Computed values

* AgPbAuS₂ (space group C2/c, No. 15): DFT-HSE06 calculated Eg 1.32 eV
* BaNb2(CN)6 (space group P6/mmm): DFT-r2SCAN (remark: the magnetic order is undecided) highest magnetic moment on any atom 0.67 μB, μ_0M_s 0.17 T, abs(P(EF)) 56 %, E(lowest non-FM order) − E(FM) -0.2 meV per magnetic atom